Computed values

zinc-blende GaSb (F-43m) (-1% biaxial strain in the (001) plane) was studied in PBEsol, where its average κL at 300 K equals 31.53 W m⁻¹ K⁻¹, its phonon thermal conductivity κph in the plane normal to c at 300 K equals 31.18 W m⁻¹ K⁻¹, its lattice thermal conductivity κL along c at 300 K equals 32.22 W m⁻¹ K⁻¹ and its κl,avg (300 K, no isotope scattering) equals 32.41 W m⁻¹ K⁻¹. As measured, unstrained GaSb (cubic, F-43m) has a thermal conductivity of 0.35 W/(cm K) (298 K). As measured, unstrained GaSb (zincblende, F-43m) has a thermal conductivity of 0.33 W/(cm K) and a thermal conductivity of 35 W/(m K) (300 K).